Simulation summary

[DFT (PBEsol)] rhombohedral KCu₄Sb₂ [R-3m, #166], r2SCAN-relaxed structure: ballistic-limit conductance per cross-sectional area, current crossing the (0001) plane = 0.0294 ×10¹⁵ S/m², ballistic-limit conductance per cross-sectional area, current crossing the (10-10) plane = 0.441 ×10¹⁵ S/m², ballistic-limit conductance per cross-sectional area, current crossing the (11-20) plane = 0.421 ×10¹⁵ S/m², ballistic-limit conductance per cross-sectional area, current crossing the (10-11) plane = 0.437 ×10¹⁵ S/m²
[hybrid DFT (HSE06)] CaIn2 [P63/mmc], r2SCAN structure: ballistic-limit conductance per cross-sectional area, current crossing the (0001) plane = 0.0700 ×10¹⁵ S/m², ballistic-limit conductance per cross-sectional area, current crossing the (10-10) plane = 0.116 ×10¹⁵ S/m², ballistic-limit conductance per cross-sectional area, current crossing the (11-20) plane = 0.118 ×10¹⁵ S/m², ballistic-limit conductance per cross-sectional area, current crossing the (10-11) plane = 0.109 ×10¹⁵ S/m²
[DFT (r2SCAN)] AuCd3 [P63cm], r2SCAN structure: ballistic-limit conductance per cross-sectional area, current crossing the (0001) plane = 0.413 ×10¹⁵ S/m², ballistic-limit conductance per cross-sectional area, current crossing the (10-10) plane = 0.474 ×10¹⁵ S/m², ballistic-limit conductance per cross-sectional area, current crossing the (11-20) plane = 0.488 ×10¹⁵ S/m², ballistic-limit conductance per cross-sectional area, current crossing the (10-11) plane = 0.474 ×10¹⁵ S/m²
[DFT (PBEsol)] tetragonal SrAu₂Ge₂ [I4/mmm, #139], r2SCAN-relaxed structure: ballistic-limit conductance per cross-sectional area, current crossing the (001) plane = 0.605 ×10¹⁵ S/m², ballistic-limit conductance per cross-sectional area, current crossing the (100) plane = 0.477 ×10¹⁵ S/m², ballistic-limit conductance per cross-sectional area, current crossing the (110) plane = 0.460 ×10¹⁵ S/m², ballistic-limit conductance per cross-sectional area, current crossing the (101) plane = 0.497 ×10¹⁵ S/m², ballistic-limit conductance per cross-sectional area, current crossing the (111) plane = 0.478 ×10¹⁵ S/m²
[DFT (r2SCAN)] tetragonal Cu₃AsSe₄ [I-42m, #121], r2SCAN-relaxed structure: ballistic-limit conductance per cross-sectional area, current crossing the (001) plane = 0.141 ×10¹⁵ S/m², ballistic-limit conductance per cross-sectional area, current crossing the (100) plane = 0.160 ×10¹⁵ S/m², ballistic-limit conductance per cross-sectional area, current crossing the (110) plane = 0.161 ×10¹⁵ S/m², ballistic-limit conductance per cross-sectional area, current crossing the (101) plane = 0.154 ×10¹⁵ S/m², ballistic-limit conductance per cross-sectional area, current crossing the (111) plane = 0.157 ×10¹⁵ S/m²
[r2SCAN + spin-orbit coupling] hexagonal Bi₂Nb₃S₆ [P6₃/mcm, #193], r2SCAN-relaxed structure: ballistic-limit conductance per cross-sectional area, current crossing the (0001) plane = 0.116 ×10¹⁵ S/m², ballistic-limit conductance per cross-sectional area, current crossing the (10-10) plane = 0.200 ×10¹⁵ S/m², ballistic-limit conductance per cross-sectional area, current crossing the (11-20) plane = 0.203 ×10¹⁵ S/m², ballistic-limit conductance per cross-sectional area, current crossing the (10-11) plane = 0.202 ×10¹⁵ S/m²
[DFT (PBEsol)] orthorhombic Ca₂Pt₂Cd [Immm, #71], r²SCAN geometry, a < b < c setting: ballistic-limit conductance per cross-sectional area, current crossing the (001) plane = 0.368 ×10¹⁵ S/m², ballistic-limit conductance per cross-sectional area, current crossing the (100) plane = 0.569 ×10¹⁵ S/m², ballistic-limit conductance per cross-sectional area, current crossing the (010) plane = 0.538 ×10¹⁵ S/m², ballistic-limit conductance per cross-sectional area, current crossing the (110) plane = 0.572 ×10¹⁵ S/m², ballistic-limit conductance per cross-sectional area, current crossing the (101) plane = 0.566 ×10¹⁵ S/m², ballistic-limit conductance per cross-sectional area, current crossing the (011) plane = 0.504 ×10¹⁵ S/m²
[DFT (PBEsol)] tetragonal CsRu₂As₂ [I4/mmm, #139], r2SCAN-relaxed structure: ballistic-limit conductance per cross-sectional area, current crossing the (001) plane = 0.145 ×10¹⁵ S/m², ballistic-limit conductance per cross-sectional area, current crossing the (100) plane = 0.408 ×10¹⁵ S/m², ballistic-limit conductance per cross-sectional area, current crossing the (110) plane = 0.412 ×10¹⁵ S/m², ballistic-limit conductance per cross-sectional area, current crossing the (101) plane = 0.401 ×10¹⁵ S/m², ballistic-limit conductance per cross-sectional area, current crossing the (111) plane = 0.410 ×10¹⁵ S/m²
[DFT (r2SCAN)] Heusler LuPd₂In, r2SCAN-relaxed structure: ballistic-limit conductance per cross-sectional area, current crossing the (001) plane = 0.700 ×10¹⁵ S/m², ballistic-limit conductance per cross-sectional area, current crossing the (110) plane = 0.745 ×10¹⁵ S/m², ballistic-limit conductance per cross-sectional area, current crossing the (111) plane = 0.788 ×10¹⁵ S/m²
[LAK] orthorhombic Sr₃In₁₁ [Immm, #71], r²SCAN geometry, a < b < c setting: ballistic-limit conductance per cross-sectional area, current crossing the (111) plane = 0.381 ×10¹⁵ S/m²
[DFT (r2SCAN)] cubic Lu₄NiGa₁₂ [Im-3m, #229], r2SCAN-relaxed structure: ballistic-limit conductance per cross-sectional area, current crossing the (001) plane = 0.234 ×10¹⁵ S/m², ballistic-limit conductance per cross-sectional area, current crossing the (110) plane = 0.235 ×10¹⁵ S/m², ballistic-limit conductance per cross-sectional area, current crossing the (111) plane = 0.240 ×10¹⁵ S/m²
[DFT (r2SCAN)] orthorhombic ZrTi₂O [Cmmm, #65], DFT-r2SCAN optimised structure, c0 < a0 < b0: ballistic-limit conductance per cross-sectional area, current crossing the (001) plane = 0.365 ×10¹⁵ S/m², ballistic-limit conductance per cross-sectional area, current crossing the (100) plane = 0.594 ×10¹⁵ S/m², ballistic-limit conductance per cross-sectional area, current crossing the (010) plane = 0.529 ×10¹⁵ S/m², ballistic-limit conductance per cross-sectional area, current crossing the (110) plane = 0.580 ×10¹⁵ S/m², ballistic-limit conductance per cross-sectional area, current crossing the (101) plane = 0.471 ×10¹⁵ S/m², ballistic-limit conductance per cross-sectional area, current crossing the (011) plane = 0.403 ×10¹⁵ S/m²
[hybrid DFT (HSE06)] TiNiSi-type LaPtSn, r2SCAN-relaxed structure, b < a < c: ballistic-limit conductance per cross-sectional area, current crossing the (001) plane = 0.275 ×10¹⁵ S/m², ballistic-limit conductance per cross-sectional area, current crossing the (100) plane = 0.269 ×10¹⁵ S/m², ballistic-limit conductance per cross-sectional area, current crossing the (010) plane = 0.484 ×10¹⁵ S/m², ballistic-limit conductance per cross-sectional area, current crossing the (110) plane = 0.430 ×10¹⁵ S/m², ballistic-limit conductance per cross-sectional area, current crossing the (101) plane = 0.279 ×10¹⁵ S/m², ballistic-limit conductance per cross-sectional area, current crossing the (011) plane = 0.449 ×10¹⁵ S/m²
[LAK] Nb4CoP [P4/mcc], r2SCAN structure: ballistic-limit conductance per cross-sectional area, current crossing the (001) plane = 0.324 ×10¹⁵ S/m², ballistic-limit conductance per cross-sectional area, current crossing the (100) plane = 0.288 ×10¹⁵ S/m², ballistic-limit conductance per cross-sectional area, current crossing the (110) plane = 0.307 ×10¹⁵ S/m², ballistic-limit conductance per cross-sectional area, current crossing the (101) plane = 0.318 ×10¹⁵ S/m², ballistic-limit conductance per cross-sectional area, current crossing the (111) plane = 0.319 ×10¹⁵ S/m²
[hybrid DFT (HSE06)] LiCu2Si [Fm-3m], r2SCAN structure: ballistic-limit conductance per cross-sectional area, current crossing the (001) plane = 0.816 ×10¹⁵ S/m², ballistic-limit conductance per cross-sectional area, current crossing the (110) plane = 0.814 ×10¹⁵ S/m², ballistic-limit conductance per cross-sectional area, current crossing the (111) plane = 0.840 ×10¹⁵ S/m²
[DFT (PBEsol)] hexagonal Ni₂SbTe₂ [P6₃/mmc, #194], r2SCAN-relaxed structure (remark: without dispersion, so weakly bound layers or chains may lie too far apart): ballistic-limit conductance per cross-sectional area, current crossing the (0001) plane = 0.241 ×10¹⁵ S/m², ballistic-limit conductance per cross-sectional area, current crossing the (10-10) plane = 0.474 ×10¹⁵ S/m², ballistic-limit conductance per cross-sectional area, current crossing the (11-20) plane = 0.469 ×10¹⁵ S/m², ballistic-limit conductance per cross-sectional area, current crossing the (10-11) plane = 0.468 ×10¹⁵ S/m²
[r2SCAN + spin-orbit coupling] L12 ScPd3 [Pm-3m], r2SCAN structure: ballistic-limit conductance per cross-sectional area, current crossing the (001) plane = 0.575 ×10¹⁵ S/m², ballistic-limit conductance per cross-sectional area, current crossing the (110) plane = 0.619 ×10¹⁵ S/m², ballistic-limit conductance per cross-sectional area, current crossing the (111) plane = 0.649 ×10¹⁵ S/m²
[r2SCAN + spin-orbit coupling] 9R Li (remark: not checked against measurements): ballistic-limit conductance per cross-sectional area, current crossing the (0001) plane = 0.783 ×10¹⁵ S/m², ballistic-limit conductance per cross-sectional area, current crossing the (10-10) plane = 0.761 ×10¹⁵ S/m², ballistic-limit conductance per cross-sectional area, current crossing the (11-20) plane = 0.783 ×10¹⁵ S/m², ballistic-limit conductance per cross-sectional area, current crossing the (10-11) plane = 0.761 ×10¹⁵ S/m², orientation-averaged ballistic conductance per unit area = 0.765 ×10¹⁵ S/m²
[DFT (r2SCAN)] LuZn2 [Imma], r2SCAN structure, axes a < b < c: ballistic-limit conductance per cross-sectional area, current crossing the (001) plane = 0.450 ×10¹⁵ S/m², ballistic-limit conductance per cross-sectional area, current crossing the (100) plane = 0.591 ×10¹⁵ S/m², ballistic-limit conductance per cross-sectional area, current crossing the (010) plane = 0.531 ×10¹⁵ S/m², ballistic-limit conductance per cross-sectional area, current crossing the (110) plane = 0.590 ×10¹⁵ S/m², ballistic-limit conductance per cross-sectional area, current crossing the (101) plane = 0.572 ×10¹⁵ S/m², ballistic-limit conductance per cross-sectional area, current crossing the (011) plane = 0.518 ×10¹⁵ S/m²
[DFT (r2SCAN)] rock-salt TiC [Fm-3m] (remark: not checked against measurements): ballistic-limit conductance per cross-sectional area, current crossing the (001) plane = 0.303 ×10¹⁵ S/m², ballistic-limit conductance per cross-sectional area, current crossing the (110) plane = 0.320 ×10¹⁵ S/m², ballistic-limit conductance per cross-sectional area, current crossing the (111) plane = 0.333 ×10¹⁵ S/m², orientation-averaged ballistic conductance per unit area = 0.322 ×10¹⁵ S/m²
[DFT (PBEsol)] cubic CrGa₄ [Im-3m, #229], r2SCAN-relaxed structure: ballistic-limit conductance per cross-sectional area, current crossing the (001) plane = 0.0634 ×10¹⁵ S/m², ballistic-limit conductance per cross-sectional area, current crossing the (110) plane = 0.0635 ×10¹⁵ S/m², ballistic-limit conductance per cross-sectional area, current crossing the (111) plane = 0.0654 ×10¹⁵ S/m²
[DFT (r2SCAN)] beta-WB [Cmcm], r2SCAN structure, axes c < a < b: ballistic-limit conductance per cross-sectional area, current crossing the (001) plane = 1.23 ×10¹⁵ S/m², ballistic-limit conductance per cross-sectional area, current crossing the (100) plane = 0.925 ×10¹⁵ S/m², ballistic-limit conductance per cross-sectional area, current crossing the (010) plane = 0.984 ×10¹⁵ S/m², ballistic-limit conductance per cross-sectional area, current crossing the (110) plane = 0.945 ×10¹⁵ S/m², ballistic-limit conductance per cross-sectional area, current crossing the (101) plane = 1.06 ×10¹⁵ S/m², ballistic-limit conductance per cross-sectional area, current crossing the (011) plane = 1.19 ×10¹⁵ S/m²
[hybrid DFT (HSE06)] orthorhombic Mg₅Tl₂ [Ibam, #72], DFT-r2SCAN optimised structure, c0 < a0 < b0: ballistic-limit conductance per cross-sectional area, current crossing the (111) plane = 0.454 ×10¹⁵ S/m²
[DFT (PBEsol)] orthorhombic CaSn [Cmcm, #63], DFT-r2SCAN optimised structure, c0 < a0 < b0: ballistic-limit conductance per cross-sectional area, current crossing the (111) plane = 0.315 ×10¹⁵ S/m²
[hybrid DFT (HSE06)] ScPdSn [P-62c], r2SCAN structure: ballistic-limit conductance per cross-sectional area, current crossing the (0001) plane = 0.221 ×10¹⁵ S/m², ballistic-limit conductance per cross-sectional area, current crossing the (10-10) plane = 0.105 ×10¹⁵ S/m², ballistic-limit conductance per cross-sectional area, current crossing the (11-20) plane = 0.105 ×10¹⁵ S/m², ballistic-limit conductance per cross-sectional area, current crossing the (10-11) plane = 0.172 ×10¹⁵ S/m²
[r2SCAN + spin-orbit coupling] tetragonal Zr₂Al [I4/mcm, #140] (remark: not checked against measurements): ballistic-limit conductance per cross-sectional area, current crossing the (001) plane = 0.637 ×10¹⁵ S/m², ballistic-limit conductance per cross-sectional area, current crossing the (100) plane = 0.494 ×10¹⁵ S/m², ballistic-limit conductance per cross-sectional area, current crossing the (110) plane = 0.499 ×10¹⁵ S/m², ballistic-limit conductance per cross-sectional area, current crossing the (101) plane = 0.647 ×10¹⁵ S/m², ballistic-limit conductance per cross-sectional area, current crossing the (111) plane = 0.620 ×10¹⁵ S/m², orientation-averaged ballistic conductance per unit area = 0.581 ×10¹⁵ S/m²
[DFT (PBEsol)] W2NiB2 [Immm], r2SCAN structure, axes a < b < c: ballistic-limit conductance per cross-sectional area, current crossing the (001) plane = 0.431 ×10¹⁵ S/m², ballistic-limit conductance per cross-sectional area, current crossing the (100) plane = 0.427 ×10¹⁵ S/m², ballistic-limit conductance per cross-sectional area, current crossing the (010) plane = 0.439 ×10¹⁵ S/m², ballistic-limit conductance per cross-sectional area, current crossing the (110) plane = 0.443 ×10¹⁵ S/m², ballistic-limit conductance per cross-sectional area, current crossing the (101) plane = 0.428 ×10¹⁵ S/m², ballistic-limit conductance per cross-sectional area, current crossing the (011) plane = 0.438 ×10¹⁵ S/m²
[LAK] CrB-type NbB [Cmcm, #63], DFT-r2SCAN optimised structure, c0 < a0 < b0: ballistic-limit conductance per cross-sectional area, current crossing the (111) plane = 0.502 ×10¹⁵ S/m²
[hybrid DFT (HSE06)] full-Heusler Ni₂ZrSn, r2SCAN-relaxed structure: ballistic-limit conductance per cross-sectional area, current crossing the (001) plane = 0.457 ×10¹⁵ S/m², ballistic-limit conductance per cross-sectional area, current crossing the (110) plane = 0.475 ×10¹⁵ S/m², ballistic-limit conductance per cross-sectional area, current crossing the (111) plane = 0.492 ×10¹⁵ S/m²
[DFT (r2SCAN)] Heusler ScNi₂In (remark: not checked against measurements): ballistic-limit conductance per cross-sectional area, current crossing the (001) plane = 0.735 ×10¹⁵ S/m², ballistic-limit conductance per cross-sectional area, current crossing the (110) plane = 0.820 ×10¹⁵ S/m², ballistic-limit conductance per cross-sectional area, current crossing the (111) plane = 0.879 ×10¹⁵ S/m², orientation-averaged ballistic conductance per unit area = 0.816 ×10¹⁵ S/m²
[LAK] tetragonal Li₄RhH₄ [I4/m, #87], r2SCAN-relaxed structure: ballistic-limit conductance per cross-sectional area, current crossing the (001) plane = 0.422 ×10¹⁵ S/m², ballistic-limit conductance per cross-sectional area, current crossing the (100) plane = 0.305 ×10¹⁵ S/m², ballistic-limit conductance per cross-sectional area, current crossing the (110) plane = 0.298 ×10¹⁵ S/m², ballistic-limit conductance per cross-sectional area, current crossing the (101) plane = 0.416 ×10¹⁵ S/m², ballistic-limit conductance per cross-sectional area, current crossing the (111) plane = 0.399 ×10¹⁵ S/m²
[r2SCAN + spin-orbit coupling] δ-Ni₃Sb, DFT-r2SCAN optimised structure, a0 < c0 < b0: ballistic-limit conductance per cross-sectional area, current crossing the (111) plane = 0.886 ×10¹⁵ S/m²